DFT results

formula; space group; method; bulk modulus B [GPa]
V10Ge6C; P-31m; DFT-r2SCAN; 171
AgZnIrF6; P-31c; DFT-r2SCAN; 47.4